formula & symmetry & system & method & remark & unpaired electrons (charge +1) & unpaired electrons (charge 0) \\
\hline
Zr$_{3}$TiO$_{8}$ & I-42m & substitutional chlorine impurity at the oxygen site, Wyckoff site 8i, x = 0.22, y = 0.22, z = 0.41 & r2SCAN with HSE06 band edges & - & 0.00 & 1 \\
ZnRhF$_{5}$ & C2/c & rhodium-on-zinc antisite defect & r2SCAN with HSE06 band edges & further charges may be stable & 0.00 & 1 \\